First-principles data

A Ti atom (bonded to 6 N at 1.77 to 2.41 Å; bonded to the added N; in the electrode's outer plane) at N on O's site (1.9 Å into the amorphous Al2O3 from the electrode's outer plane) in a stack of TiN(001)–amorphous Al<sub>2</sub>O<sub>3</sub>–TiN(001) junction with O added at an areal density of 5.2 nm⁻² was studied in LAK ΔSCF on r2SCAN geometries (remark: atoms' shifts narrowly missed their lab check; one small model of the interface; the stack has a lower, rebuilt form), where its Ti 2p BE shift vs. the same atom without the defect equals -0.54 eV.
Within r2SCAN ΔSCF, a fluorine-for-oxygen substitution complexed with a titanium-for-hafnium substitution in ZrHfO<sub>4</sub> (space group Pc) (polar orthorhombic phase, Hf and Zr in alternate (001) planes, charge +1, on the O site with 2 Hf at 2.04 to 2.13 Å and 1 Zr at 2.17 Å, atom: Ti with 6 O at 1.87 to 2.25 Å and 1 F at 2.34 Å, part of the defect) (remark: such values missed their lab check, which had only other elements) is found to have a Ti 2p core-level shift with respect to Ti_Hf in the 0 charge state of 0.17 eV, an initial-state contribution to the Ti 2p core-level shift relative to substitutional Ti on the Hf site in charge state 0 of 0.11 eV and a core-hole screening contribution to the Ti 2p binding-energy shift with respect to substitutional Ti_Hf with charge 0 of 0.06 eV.